Simulation summary

According to r2SCAN, Au substituting for Pd in TaPd2 (Immm) (1 in 18) has a mean density of states in a window of roughly ±0.4 eV centred on E_F of 0.549 states/eV per atom. At the r2SCAN level, Y3AgIn3Ge2 (P31m, No. 157) shows a mean density of states in a window of roughly ±0.4 eV centred on E_F of 0.424 states/eV per atom.